Computed values

[r2SCAN+rVV10 with HSE06 band edges] CsErCdTe3 (Cmcm), Zr on Er's site: number of unpaired electrons outside 4f shells in charge state +1 = 0.00, number of unpaired electrons outside 4f shells in charge state 0 = 1, number of unpaired electrons outside 4f shells in charge state -1 = 2
[r2SCAN] CeB2C (R-3m), (10-11) surface, ending in B2C over Ce and, on the other side, ending in Ce over 2 B: γ_avg = 1.89 J/m2, tensile surface stress averaged over both faces and all in-plane directions = 0.2 N/m
[r2SCAN] orthorhombic Ti3Sn7O20 (Cmmm, orthorhombic), neutral vacancy on the O sublattice (V_O), Wyckoff position 4i (0, 0.3, 0), O-rich limit: E_f = 4.26 eV
[HSE06] rhombohedral Bi3ScS6 (R-3, rhombohedral), (21-34) slab, outermost layer Bi2S3, subsurface S, from the bulk band edges: CBM depth below vacuum = 3.56 eV
[r2SCAN] tetragonal La4ZnGa3 (I4/mmm, tetragonal), neutral vacancy on the La sublattice (V_La), La-rich: E_f = 2.29 eV
[r2SCAN+rVV10] orthorhombic CsFe2Se3 (Cmcm, orthorhombic), (130) slab, outermost layer Se, subsurface Se: site-projected magnetic moment of the outermost Fe atoms = 3.20 μB
[r2SCAN] 4H-SiC (P63mc, hexagonal), Ti–Ge complex (Ti_Si–Ge_Si): lowest energy found at a separation of 4.36 Å relative to the nearest-neighbor pair (charge state 0) = -0.02 eV
[r2SCAN with HSE06 band edges] monoclinic Ba2MgGa2P4 (C2/m, monoclinic), substitutional Zn on the Ga site (Zn_Ga), under the most favorable growth conditions for the defect: ΔH_f (E_F = E_VBM + E_g/2) = -0.08 eV